Simulation summary

Task: estimate the MACE-MPA-0 (machine-learned potential) result for tetragonal Y₂PCl₃ in P4/mmm, no. 123.
Answer: lowest ω_opt(Γ) (< 0 if imaginary) 29.36 cm^-1

Q: What does PET-MAD-S 1.6 (machine-learned potential) give for orthorhombic ordered Ga₀.₂₅Al₀.₇₅As in Amm2, no. 38 (remark: without LO-TO splitting)?
A: The ω_max(Γ) is 379 cm^-1.

Task: estimate the PBE result for monoclinic MoReO₅ in Cc, no. 9 (8 GPa).
Answer: maximum first-shell Re–neighbour separation r_max 2.038 Å and volumetric strain -4.958 %

Q: What does HSE06@PBE give for monoclinic ordered Ge₀.₂Si₀.₈C in Cm, no. 8 (uniaxially strained by +3% along [010])?
A: The theoretical band gap is 2.10 eV.